Formula  Case  Method  Remark  C_Q(¹⁷O) [MHz]  Quadrupolar asymmetry parameter ηQ
amorphous InGaZnO₄  O atom (bonded to 1 In and 2 Zn; 2.97 Å from the defect) at an O vacancy holding two H (charge +2; as one H on metal and a hydroxyl; the missing O was bonded to 2 In and 1 Ga; nearest metals Ga at 1.8 Å, In at 2.1 Å, In at 3.0 Å, Ga at 3.7 Å and Ga at 3.7 Å)  r2SCAN  such values missed their lab check; a learned potential made the glass  4.47  0.12